{"formula": "ZnGaAlF6", "sg": "P312", "xc": "DFT (r2SCAN)", "electronic permittivity": 2.38, "ionic permittivity": 14.6, "refractive index": 1.54, "birefringence": 0.007, "reflectance below the gap": 0.045, "electronic polarisability [Å³ per formula unit]": 9.68}
{"formula": "FeTaO4", "sg": "C2/m", "xc": "hybrid DFT (HSE06)", "electronic permittivity": 4.47, "refractive index": 2.11, "birefringence": 0.088, "reflectance below the gap": 0.128, "electronic polarisability [Å³ per formula unit]": 9.82}
{"formula": "ScWN3", "sg": "R3c", "xc": "hybrid DFT (HSE06)", "electronic permittivity": 9.94, "refractive index": 3.15, "birefringence": 0.475, "reflectance below the gap": 0.269, "electronic polarisability [Å³ per formula unit]": 10.3}
{"formula": "Pb3Cd3(BO3)4", "sg": "P63/m", "xc": "hybrid DFT (HSE06)", "electronic permittivity": 3.71, "refractive index": 1.93, "birefringence": 0.014, "reflectance below the gap": 0.100, "electronic polarisability [Å³ per formula unit]": 34.5}
{"formula": "AgFe2GaTe4", "sg": "I-42m", "xc": "r²SCAN+rVV10 and PBEsol+U", "electronic permittivity": 10.9, "ionic permittivity": 1.51, "refractive index": 3.31, "birefringence": 0.170, "reflectance below the gap": 0.287, "electronic polarisability [Å³ per formula unit]": 42.2}
{"formula": "δ-ZnAu2(CN)4", "xc": "DFT (r2SCAN)", "electronic permittivity": 3.25, "ionic permittivity": 0.86, "refractive index": 1.80, "birefringence": 0.080, "reflectance below the gap": 0.082, "electronic polarisability [Å³ per formula unit]": 21.2}
{"formula": "ZnN2H4Te", "sg": "P21", "xc": "r²SCAN and r²SCAN+rVV10", "electronic permittivity": 4.56, "ionic permittivity": 1.51, "refractive index": 2.14, "birefringence": 0.359, "reflectance below the gap": 0.131, "electronic polarisability [Å³ per formula unit]": 13.2}
{"formula": "Ba3La2Cr2Ti3O15", "sg": "Cmmm", "xc": "hybrid DFT (HSE06)", "electronic permittivity": 5.26, "refractive index": 2.29, "birefringence": 0.021, "reflectance below the gap": 0.154, "electronic polarisability [Å³ per formula unit]": 43.2}